Simulation summary

The reaction O-H* + Ru(EtCp)2 → O-Ru(EtCp)* + EtCpH (Ru(EtCp)2 = bis(ethylcyclopentadienyl)ruthenium) at a full inhibitor layer of butyltrihydroxysilane (bound by Si(nBu)(OH)3 + H* → SiC4H11O2* + H2O; 2.8 per nm²), less one molecule per cell, on a-SiO₂ slab with 4.1 surface OH per nm² (A = 1.45 nm² per cell) was studied in ωB97M-V//r²SCAN+rVV10 (remark: not checked against measurements; one patch of a glass that a learned potential made; the slab has a lower form), where its energy of the adsorbed products relative to the separated reactants equals 0.39 eV.

A Ga atom (bonded to 4 O; 3.90 Å from the defect) (the lower in coupling of 2 such) at an O vacancy holding one H (charge -1; as H on metal; the missing O was bonded to 3 Ga; nearest metals Ga at 1.5 Å, Ga at 1.6 Å, Ga at 2.1 Å, Ga at 2.7 Å and Ga at 3.4 Å) in a-InGaZnO (In:Ga:Zn = 1:4:1) was studied in LAK on r²SCAN geometries (remark: such values missed their lab check; a learned potential made the glass; metals trap two of the electrons, and in HSE06 such forms are almost never as stable as charge +1), where its ⁷¹Ga quadrupolar coupling constant C_Q equals 17.0 MHz.

Within transition-state theory on optB88-vdW//r²SCAN+rVV10, the reaction MoCl5 → MoCl4* + Cl* at a full inhibitor layer of butanethiol (bound by BuSH → C4H9S* + H*; 0.8 per nm²) on bare amorphous HfO₂ surface (1.19 nm² supercell, gas pressure 10 Pa) (remark: not checked against measurements; from a constrained structure, not a true saddle; its electronic state is in doubt; one patch of a glass that a learned potential made; the product can fall back, so it assumes a further step that takes 1 s; with estimated vibrations) is found to have a log10 of the net turnover frequency in s⁻¹ at 250 °C, neglecting competing reactions of 2.6, a log10 of the net turnover frequency in s⁻¹ at 400 °C, neglecting competing reactions of 2.0 and a log10 of the net turnover frequency in s⁻¹ at 550 °C, neglecting competing reactions of 1.6.

Within r²SCAN+rVV10, O vacancy near the amorphous SiO₂/amorphous InGaZnO₄ interface (model 2) (5.4 Å into the amorphous SiO2 from interface 1, total charge 0, reaction: Si-Si + NH3 → Si-NH2 + H-Si) (remark: one path at one site in one model; not checked against measurements) is found to have an energy of the reaction-path starting point relative to the neutral site and NH₃ at infinite separation of -0.75 eV, an energy of the transition state with respect to the neutral site plus free NH₃ of 1.76 eV and an EFS − E(site⁰) − E(NH₃, gas) of -0.20 eV.

the gas-phase dissociation TaCl5(PMe3) → TaCl4(PMe3) + Cl was studied in B2GP-PLYP-D3(BJ)//ωB97X-D3(BJ) (remark: not checked against measurements), where its bond dissociation energy D_0 equals 3.82 eV.

Ti at the coincidence interface of Ru(0001) with Si-terminated 3C-SiC(111) (one solute atom per 0.76 nm², matched at 4:3 surface cells, rotated by 30°, SiC strained by 1.4% and 1.4%) was studied in r²SCAN (remark: not checked against measurements; an idealized interface, with no sites tried inside the SiC), where its impurity segregation energy from substitutional solution in bulk ruthenium, energetically most favourable site (negative if bound) equals -0.95 eV.

Within transition-state theory on HSE06-D3(BJ)//r²SCAN+rVV10, the reaction MoCl5 → MoCl4* + Cl* at a full inhibitor layer of CF3C2H4SH (bound by CF3C2H4SH + OH* → C3H4SF3* + H2O; 2.7 per nm²) on a-Al₂O₃ slab with 7.2 surface OH per nm² (1.11 nm² supercell, gas pressure 10 Pa) (remark: not checked against measurements; from a constrained structure, not a true saddle; one patch of a glass that a learned potential made; the slab has a lower form; with estimated vibrations) is found to have a base-10 logarithm of the unimolecular rate constant from the adsorbed state in s⁻¹ at 400 °C of 1.3.

Within r²SCAN-D4//ωB97X-D3(BJ), gas-phase NH₃⁺ formation via e⁻ + Ru(CO)(NH₃) → Ru(CO) + NH₃⁺ + 2e⁻ (remark: not checked against measurements) is found to have a thermodynamic threshold energy at 0 K of 11.18 eV.

Within ωB97X-D3(BJ), the transition state of the gas-phase abstraction Ni(dmap)2 + H → Ni(CH3N(CH2)CH2CH(CH3)O)(dmap) + H2 (doublet path; dmap: 1-dimethylamino-2-propoxide) (remark: spin-contaminated) is found to have a breaking C–H bond length of 1.35 Å, a Mayer bond order of the breaking C–H bond of 0.48, a hydrogen–hydrogen separation in the developing bond of 0.96 Å and a forming H···H Mayer bond order of 0.50.

Within HSE06, gallium-site platinum in CuAu-ordered GaAlAs₂ (space group P4̄m2, tetragonal) (alloy with ordered site occupancies) is found to have a zero-phonon line (ZPL) for electron capture at q = 0 of 1.03 eV, an E_rel (e⁻ capture at q = 0) of 0.14 eV, an average phonon energy for electron capture in charge state 0 of 29 meV, a lower bound on the Huang–Rhys factor S for electron capture in charge state 0 of 4.8, a classical barrier for nonradiative electron capture in the 0 charge state of 1.40 eV and a peak photon energy emitted if electron capture by the 0 charge state is radiative of 0.89 eV.

An O atom (of a hydroxyl; neighbours Zn at 2.25 Å (which has 5 O), In at 2.33 Å (6 O), In at 2.48 Å (5 O); H at 0.969 Å; 0.97 Å from the defect) at interstitial H (charge +1; as a hydroxyl; nearest metals Zn at 2.6 Å, In at 2.8 Å, Zn at 2.8 Å, In at 2.9 Å and Ga at 3.0 Å) in a-InGaZnO (In:Ga:Zn = 5:1:3) was studied in r²SCAN ΔSCF (remark: a learned potential made the glass; includes a lasting rearrangement of the glass; without the cell's charged background, about 0.2 eV higher per unit of positive charge), where its ΔEB(O 1s) with respect to the pristine-film O average equals 1.17 eV.

Within HSE06 on r²SCAN+rVV10 geometries, polar o-Hf₀.₅Zr₀.₅O₂ with 6.25% of the cations replaced by La and 1.56% of the O sites left vacant as compensation ((001) layer under equibiaxial strain of -1%, one Hf₁₅Zr₁₅La₂O₆₃ special quasi-random cell, domain-wall-free polarization reversal through the tetragonal phase) (remark: the tetragonal structure is distorted) is found to have a theoretical bandgap (at the transition state) of 5.55 eV.